{"formula": "amorphous In-Ga-Zn oxide (In:Ga:Zn = 1:2:1)", "case": "O atom (of a hydroxyl; neighbours In at 2.12 Å (which has 6 O), In at 2.31 Å (6 O); H at 0.967 Å; 0.97 Å from the defect) at interstitial H (charge +1; as a hydroxyl; nearest metals In at 2.7 Å, Ga at 2.9 Å, In at 2.9 Å, Ga at 3.2 Å and Ga at 3.3 Å), 1 eV broadening, energy scale calibrated to ZnO's measured peak", "xc": "r²SCAN with half a core hole", "remark": "such values missed their lab check; a learned potential made the glass; includes a lasting rearrangement of the glass", "O K-edge XANES onset energy at σ = 0.25 Mb [eV]": 533.15, "absorption-weighted mean photon energy ⟨E⟩ at the O K edge from 528 to 548 eV [eV]": 539.66, "O K-edge XAS peak position (1st of 5 peaks) [eV]": 534.6, "O K-edge absorption peak energy (2nd of 5 peaks) [eV]": 536.6, "O K-edge absorption peak energy (3rd of 5 peaks) [eV]": 537.9, "O K-edge XAS peak position (4th of 5 peaks) [eV]": 541.0}
{"formula": "amorphous InGaZnO4 generated with a cooling rate of 270 K/ps", "case": "O atom (neighbours Ga at 1.88 Å (which has 4 O), In at 2.18 Å (6 O), In at 2.26 Å (5 O), In at 2.29 Å (5 O); 2.72 Å from the defect) at an O vacancy (charge 0; the missing O was bonded to 2 In and 2 Zn; nearest metals Zn at 1.5 Å, Zn at 1.9 Å, In at 1.9 Å, In at 2.4 Å and Ga at 3.5 Å), 1 eV broadening, energy scale calibrated to ZnO's measured peak", "xc": "r²SCAN with half a core hole", "remark": "such values missed their lab check; a learned potential made the glass", "O K-edge XANES onset energy at σ = 0.25 Mb [eV]": 531.86, "absorption-weighted mean photon energy ⟨E⟩ at the O K edge from 528 to 548 eV [eV]": 538.37, "O K-edge XAS peak position (1st of 2 peaks) [eV]": 533.4, "O K-edge absorption peak energy (2nd of 2 peaks) [eV]": 537.5}
{"formula": "amorphous oxide with a metal composition of In:Ga:Zn = 1:3:2", "case": "O atom (neighbours Ga at 1.90 Å (which has 5 O), In at 2.09 Å (5 O), In at 2.22 Å (6 O)), defect-free, quenched sample 2, 1 eV broadening, energy scale calibrated to ZnO's measured peak", "xc": "LAK with a full core hole on r²SCAN geometries", "remark": "such values missed their lab check; a learned potential made the glass", "O K-edge XANES onset energy at σ = 0.25 Mb [eV]": 531.42, "absorption-weighted mean photon energy ⟨E⟩ at the O K edge from 528 to 548 eV [eV]": 538.56, "O K-edge XAS peak position (1st of 4 peaks) [eV]": 533.0, "O K-edge absorption peak energy (2nd of 4 peaks) [eV]": 541.3, "O K-edge absorption peak energy (3rd of 4 peaks) [eV]": 543.2, "O K-edge XAS peak position (4th of 4 peaks) [eV]": 546.2}
{"formula": "amorphous ternary oxide containing indium and zinc in a mole ratio of 1 to 3", "case": "O atom (neighbours Zn at 2.07 Å (which has 4 O), In at 2.14 Å (6 O), In at 2.18 Å (6 O), In at 2.18 Å (6 O)), defect-free, quenched sample 4, 1 eV broadening, energy scale calibrated to ZnO's measured peak", "xc": "r²SCAN with a full core hole", "remark": "such values missed their lab check; a learned potential made the glass", "O K-edge XANES onset energy at σ = 0.25 Mb [eV]": 531.91, "absorption-weighted mean photon energy ⟨E⟩ at the O K edge from 528 to 548 eV [eV]": 538.32, "O K-edge XAS peak position (1st of 4 peaks) [eV]": 534.1, "O K-edge absorption peak energy (2nd of 4 peaks) [eV]": 538.2, "O K-edge absorption peak energy (3rd of 4 peaks) [eV]": 540.1, "O K-edge XAS peak position (4th of 4 peaks) [eV]": 545.3}
{"formula": "amorphous ternary oxide containing indium and gallium in a mole ratio of 3 to 1", "case": "O atom (neighbours In at 2.15 Å (which has 5 O), In at 2.16 Å (5 O), In at 2.30 Å (6 O), In at 2.33 Å (6 O); 1.95 Å from the defect) at an O vacancy (charge +2; the missing O was bonded to 4 In; nearest metals In at 2.0 Å, In at 2.2 Å, In at 2.3 Å, In at 3.0 Å and Ga at 3.2 Å), 1 eV broadening, energy scale calibrated to ZnO's measured peak", "xc": "r²SCAN with a full core hole", "remark": "such values missed their lab check; a learned potential made the glass", "O K-edge XANES onset energy at σ = 0.25 Mb [eV]": 531.07, "absorption-weighted mean photon energy ⟨E⟩ at the O K edge from 528 to 548 eV [eV]": 538.29, "O K-edge XAS peak position (1st of 4 peaks) [eV]": 532.5, "O K-edge absorption peak energy (2nd of 4 peaks) [eV]": 539.5, "O K-edge absorption peak energy (3rd of 4 peaks) [eV]": 544.5, "O K-edge XAS peak position (4th of 4 peaks) [eV]": 546.8}
{"formula": "amorphous In-Ga oxide (In:Ga = 1:1)", "case": "O atom (of a hydroxyl; neighbours In at 2.26 Å (which has 6 O), In at 2.28 Å (5 O), In at 2.33 Å (6 O); H at 0.980 Å; 0.98 Å from the defect) at interstitial H (charge +1; as a hydroxyl; nearest metals In at 2.7 Å, In at 2.7 Å, Ga at 2.8 Å, In at 2.8 Å and In at 2.9 Å), 1 eV broadening, energy scale calibrated to ZnO's measured peak", "xc": "r²SCAN with a full core hole", "remark": "such values missed their lab check; a learned potential made the glass; includes a lasting rearrangement of the glass", "O K-edge XANES onset energy at σ = 0.25 Mb [eV]": 533.45, "absorption-weighted mean photon energy ⟨E⟩ at the O K edge from 528 to 548 eV [eV]": 538.89, "O K-edge XAS peak position (1st of 2 peaks) [eV]": 534.9, "O K-edge absorption peak energy (2nd of 2 peaks) [eV]": 539.5}
{"formula": "amorphous In-Ga-Zn oxide (In:Ga:Zn = 5:1:3)", "case": "O atom (neighbours Ga at 1.83 Å (which has 4 O), Zn at 1.92 Å (4 O), In at 2.12 Å (5 O)), defect-free, quenched sample 2, 1 eV broadening, energy scale calibrated to ZnO's measured peak", "xc": "r²SCAN with a full core hole", "remark": "such values missed their lab check; a learned potential made the glass", "O K-edge XANES onset energy at σ = 0.25 Mb [eV]": 531.99, "absorption-weighted mean photon energy ⟨E⟩ at the O K edge from 528 to 548 eV [eV]": 538.71, "O K-edge XAS peak position (1st of 3 peaks) [eV]": 535.9, "O K-edge absorption peak energy (2nd of 3 peaks) [eV]": 538.5, "O K-edge absorption peak energy (3rd of 3 peaks) [eV]": 545.7}
{"formula": "amorphous oxide with a metal composition of In:Ga:Zn = 4:1:1", "case": "O atom (neighbours In at 2.09 Å (which has 4 O), Zn at 2.22 Å (5 O), In at 2.22 Å (5 O), In at 2.28 Å (6 O)), defect-free, quenched sample 4, 1 eV broadening, energy scale calibrated to ZnO's measured peak", "xc": "r²SCAN with half a core hole", "remark": "such values missed their lab check; a learned potential made the glass", "O K-edge XANES onset energy at σ = 0.25 Mb [eV]": 531.49, "absorption-weighted mean photon energy ⟨E⟩ at the O K edge from 528 to 548 eV [eV]": 537.87, "O K-edge XAS peak position (1st of 4 peaks) [eV]": 533.9, "O K-edge absorption peak energy (2nd of 4 peaks) [eV]": 535.6, "O K-edge absorption peak energy (3rd of 4 peaks) [eV]": 539.6, "O K-edge XAS peak position (4th of 4 peaks) [eV]": 545.3}
{"formula": "amorphous oxide with a metal composition of In:Ga:Zn = 3:1:2", "case": "O atom (of a hydroxyl; neighbours Zn at 2.07 Å (which has 4 O), In at 2.12 Å (5 O); H at 0.981 Å; 0.98 Å from the defect) at interstitial H (charge +1; as a hydroxyl; nearest metals Zn at 2.4 Å, In at 2.7 Å, In at 2.7 Å, In at 2.7 Å and Ga at 3.4 Å), 1 eV broadening, energy scale calibrated to ZnO's measured peak", "xc": "r²SCAN with half a core hole", "remark": "such values missed their lab check; a learned potential made the glass", "O K-edge XANES onset energy at σ = 0.25 Mb [eV]": 532.96, "absorption-weighted mean photon energy ⟨E⟩ at the O K edge from 528 to 548 eV [eV]": 539.89, "X-ray energy at which the O K-edge absorption has its only peak [eV]": 538.9}
{"formula": "Ga2O3 (amorphous)", "case": "O atom (neighbours Ga at 1.86 Å (which has 4 O), Ga at 1.88 Å (4 O), Ga at 1.94 Å (6 O)), defect-free, quenched sample 2, 1 eV broadening, energy scale calibrated to ZnO's measured peak", "xc": "LAK with a full core hole on r²SCAN geometries", "remark": "such values missed their lab check; a learned potential made the glass", "O K-edge XANES onset energy at σ = 0.25 Mb [eV]": 533.04, "absorption-weighted mean photon energy ⟨E⟩ at the O K edge from 528 to 548 eV [eV]": 538.86, "O K-edge XAS peak position (1st of 4 peaks) [eV]": 535.6, "O K-edge absorption peak energy (2nd of 4 peaks) [eV]": 538.5, "O K-edge absorption peak energy (3rd of 4 peaks) [eV]": 545.3, "O K-edge XAS peak position (4th of 4 peaks) [eV]": 547.1}
{"formula": "amorphous In-Ga-Zn oxide (In:Ga:Zn = 5:1:6)", "case": "O atom (neighbours Ga at 1.91 Å (which has 4 O), Zn at 2.01 Å (4 O), In at 2.26 Å (5 O), In at 2.28 Å (5 O); 2.14 Å from the defect) at an O vacancy (charge +2; the missing O was bonded to 1 In, 1 Ga and 2 Zn; nearest metals Zn at 2.0 Å, Ga at 2.1 Å, In at 2.3 Å, Zn at 2.8 Å and Zn at 3.0 Å), 1 eV broadening, energy scale calibrated to ZnO's measured peak", "xc": "r²SCAN with half a core hole", "remark": "such values missed their lab check; a learned potential made the glass", "O K-edge XANES onset energy at σ = 0.25 Mb [eV]": 531.64, "absorption-weighted mean photon energy ⟨E⟩ at the O K edge from 528 to 548 eV [eV]": 538.51, "O K-edge XAS peak position (1st of 2 peaks) [eV]": 534.4, "O K-edge absorption peak energy (2nd of 2 peaks) [eV]": 538.7}
{"formula": "amorphous In2O3", "case": "O atom (neighbours In at 2.10 Å (which has 5 O), In at 2.15 Å (6 O), In at 2.26 Å (6 O)), defect-free, quenched sample 2, 1 eV broadening, energy scale calibrated to ZnO's measured peak", "xc": "LAK with a full core hole on r²SCAN geometries", "remark": "such values missed their lab check; a learned potential made the glass", "O K-edge XANES onset energy at σ = 0.25 Mb [eV]": 530.72, "absorption-weighted mean photon energy ⟨E⟩ at the O K edge from 528 to 548 eV [eV]": 537.79, "O K-edge XAS peak position (1st of 3 peaks) [eV]": 532.9, "O K-edge absorption peak energy (2nd of 3 peaks) [eV]": 537.3, "O K-edge absorption peak energy (3rd of 3 peaks) [eV]": 543.7}
{"formula": "amorphous oxide with a metal composition of In:Ga:Zn = 4:2:3", "case": "O atom (neighbours Ga at 1.88 Å (which has 5 O), Zn at 1.93 Å (4 O), In at 2.11 Å (6 O)), defect-free, quenched sample 3, 1 eV broadening, energy scale calibrated to ZnO's measured peak", "xc": "r²SCAN with half a core hole", "remark": "such values missed their lab check; a learned potential made the glass", "O K-edge XANES onset energy at σ = 0.25 Mb [eV]": 531.41, "absorption-weighted mean photon energy ⟨E⟩ at the O K edge from 528 to 548 eV [eV]": 538.98, "O K-edge XAS peak position (1st of 3 peaks) [eV]": 533.4, "O K-edge absorption peak energy (2nd of 3 peaks) [eV]": 539.7, "O K-edge absorption peak energy (3rd of 3 peaks) [eV]": 542.9}
{"formula": "amorphous ternary oxide containing indium and zinc in a mole ratio of 1 to 1", "case": "O atom (neighbours In at 2.06 Å (which has 5 O), In at 2.14 Å (5 O), In at 2.19 Å (6 O); 3.16 Å from the defect) at an O vacancy (charge 0; the missing O was bonded to 3 In and 1 Zn; nearest metals In at 2.0 Å, In at 2.4 Å, Zn at 2.6 Å, In at 2.8 Å and Zn at 3.4 Å), 1 eV broadening, energy scale calibrated to ZnO's measured peak", "xc": "r²SCAN with a full core hole", "remark": "such values missed their lab check; a learned potential made the glass", "O K-edge XANES onset energy at σ = 0.25 Mb [eV]": 530.77, "absorption-weighted mean photon energy ⟨E⟩ at the O K edge from 528 to 548 eV [eV]": 537.92, "O K-edge XAS peak position (1st of 2 peaks) [eV]": 533.8, "O K-edge absorption peak energy (2nd of 2 peaks) [eV]": 537.8}
{"formula": "amorphous In-Ga-Zn oxide (In:Ga:Zn = 10:1:1)", "case": "O atom (of a hydroxyl; neighbours Zn at 2.12 Å (which has 4 O), In at 2.19 Å (5 O), In at 2.20 Å (6 O); H at 0.982 Å; 0.98 Å from the defect) at interstitial H (charge +1; as a hydroxyl; nearest metals In at 2.5 Å, In at 2.6 Å, Zn at 2.8 Å, In at 3.1 Å and Ga at 3.3 Å), 1 eV broadening, energy scale calibrated to ZnO's measured peak", "xc": "r²SCAN with a full core hole", "remark": "such values missed their lab check; a learned potential made the glass", "O K-edge XANES onset energy at σ = 0.25 Mb [eV]": 533.74, "absorption-weighted mean photon energy ⟨E⟩ at the O K edge from 528 to 548 eV [eV]": 539.06, "O K-edge XAS peak position (1st of 3 peaks) [eV]": 535.5, "O K-edge absorption peak energy (2nd of 3 peaks) [eV]": 537.4, "O K-edge absorption peak energy (3rd of 3 peaks) [eV]": 540.4}
{"formula": "amorphous In-Ga-Zn oxide (In:Ga:Zn = 3:1:1)", "case": "O atom (neighbours Zn at 1.91 Å (which has 4 O), In at 2.02 Å (6 O), In at 2.03 Å (6 O)), defect-free, quenched sample 1, 1 eV broadening, energy scale calibrated to ZnO's measured peak", "xc": "r²SCAN with half a core hole", "remark": "such values missed their lab check; a learned potential made the glass", "O K-edge XANES onset energy at σ = 0.25 Mb [eV]": 531.42, "absorption-weighted mean photon energy ⟨E⟩ at the O K edge from 528 to 548 eV [eV]": 538.87, "O K-edge XAS peak position (1st of 4 peaks) [eV]": 533.9, "O K-edge absorption peak energy (2nd of 4 peaks) [eV]": 536.8, "O K-edge absorption peak energy (3rd of 4 peaks) [eV]": 540.7, "O K-edge XAS peak position (4th of 4 peaks) [eV]": 546.3}
{"formula": "amorphous In-Ga-Zn oxide (In:Ga:Zn = 2:1:1)", "case": "O atom (neighbours Zn at 1.98 Å (which has 5 O), In at 2.02 Å (5 O), In at 2.15 Å (6 O); 3.02 Å from the defect) at an O vacancy (charge 0; the missing O was bonded to 2 In and 1 Ga; nearest metals Ga at 1.6 Å, In at 1.9 Å, In at 2.6 Å, Zn at 2.7 Å and Zn at 2.9 Å), 1 eV broadening, energy scale calibrated to ZnO's measured peak", "xc": "r²SCAN with a full core hole", "remark": "such values missed their lab check; a learned potential made the glass", "O K-edge XANES onset energy at σ = 0.25 Mb [eV]": 530.51, "absorption-weighted mean photon energy ⟨E⟩ at the O K edge from 528 to 548 eV [eV]": 538.68, "O K-edge XAS peak position (1st of 3 peaks) [eV]": 533.4, "O K-edge absorption peak energy (2nd of 3 peaks) [eV]": 537.8, "O K-edge absorption peak energy (3rd of 3 peaks) [eV]": 541.3}
{"formula": "amorphous oxide with a metal composition of In:Ga:Zn = 2:1:2", "case": "O atom (of those within 4 Å) whose 1s level changes most at an O vacancy (charge 0)", "xc": "LAK with a full core hole on r²SCAN geometries", "remark": "such values missed their lab check; a learned potential made the glass; some sites may ionize in a larger cell", "⟨E_onset⟩ of the O K edge (mean of 16 sites, σ_abs = 0.25 Mb, broadening 1 eV, aligned to exp. ZnO peak) [eV]": 531.81, "O K-edge onset (σ = 0.25 Mb, 1 eV broadening, calibrated to expt. ZnO peak, min. of 16 sites) [eV]": 530.98, "O K-edge XAS leading-edge position at a cross section of 0.25 Mb, maximum over 16 absorbing sites, with 1 eV broadening and energies calibrated to the measured ZnO peak [eV]": 532.43, "1σ scatter of the O K-edge XAS onset over 16 sites [eV]": 0.54, "average O K-edge XAS onset for the 4 atoms with 2 Ga and 1 Zn nearest neighbors (σ_abs = 0.25 Mb, 1 eV broadening, calibrated against the measured peak of ZnO) [eV]": 532.38, "average O K-edge XAS onset for the 4 atoms with 2 In and 2 Zn nearest neighbors (σ_abs = 0.25 Mb, 1 eV broadening, calibrated against the measured peak of ZnO) [eV]": 531.50}
{"formula": "amorphous oxide with a metal composition of In:Ga:Zn = 2:2:1", "case": "mean spectrum of 8 random O atoms, defect-free, quenched sample 3, 1 eV broadening, energy scale calibrated to ZnO's measured peak", "xc": "LAK with a full core hole on r²SCAN geometries", "remark": "such values missed their lab check; a learned potential made the glass", "O K-edge XANES onset energy at σ = 0.25 Mb [eV]": 531.60, "absorption-weighted mean photon energy ⟨E⟩ at the O K edge from 528 to 548 eV [eV]": 538.43, "O K-edge XAS peak position (1st of 2 peaks) [eV]": 533.5, "O K-edge absorption peak energy (2nd of 2 peaks) [eV]": 538.3}